First-principles data

freestanding (101)-oriented ZrO2 thin film 8 cation layers thick, cut from the ferroelectric orthorhombic Pca2_1 phase, polar axis along c, 3 O replaced by NH on each surface per 37 Å² cell by r²SCAN+rVV10 (remark: not checked against measurements; it may have no barrier to the lower form; only metastable) => mean bond length of N bound to 4 cations inside the film 2.15 Å, Bader charge of interior N coordinated by 4 cations, averaged -1.66 e